First-principles data

| Crystal | Space group | System | Functional | Remark | Result |
|---|---|---|---|---|---|
| alpha-Al2O3 | R-3c | vacancy of O, charge +1, spin 1/2, about C2 symmetry, nucleus: Al with 5 O at 1.84 to 1.95 Å, with the most spin, mean of 2 alike | HSE06 | - | quadrupole coupling constant C_Q(²⁷Al) 7.29 MHz; η 0.30; ∫(ρ↑ − ρ↓) dV over the atom's Voronoi cell 0.218 electrons; PAW-sphere s spin population of the atom 0.016 electrons; p-projected spin magnetization within the atom's PAW sphere 0.028 electrons; integrated d spin density inside the atomic PAW sphere 0.010 electrons |
| gas-phase reaction GeH3(OiPr) → GeH3(OH) + propene | - | - | CCSD(T)//PBE0-D3(BJ) | not checked against measurements | enthalpy change of the reaction at 298 K 59.0 kJ/mol |